{"formula": "VW3Si8", "sg": "Immm", "xc": "SCAN", "remark": "doubtful: it includes the strain energy of another functional's geometry", "formation energy [eV per atom]": -0.3}
{"formula": "Hf1 N8 Si5", "sg": "I-4", "xc": "PBEsol", "formation energy [eV per atom]": -1.2}
{"formula": "Bi1 Ge2 Sb3 Se8", "sg": "C222", "xc": "RPBE", "remark": "doubtful: it includes the strain energy of another functional's geometry", "formation energy [eV per atom]": -0.1}
{"formula": "Mn1 P1 Ta1", "sg": "P4/nmm", "xc": "AM05", "remark": "doubtful: it includes the strain energy of another functional's geometry", "formation energy [eV per atom]": -0.8}
{"formula": "F3 Rb1 Ta1", "sg": "Pm-3m", "xc": "r2SCAN", "remark": "doubtful: it includes the strain energy of another functional's geometry", "formation energy [eV per atom]": -2.0}
{"formula": "In2 N1 Sb1", "sg": "P3m1", "xc": "optB88-vdW", "formation energy [eV per atom]": 0.2}
{"formula": "La2S2Te", "sg": "P-3m1", "xc": "SevenNet-0 (machine-learned potential)", "formation energy [eV per atom]": -2.1}
{"formula": "Ge2ZrSiO6", "sg": "P4/mmm", "xc": "r2SCAN", "formation energy [eV per atom]": -2.0}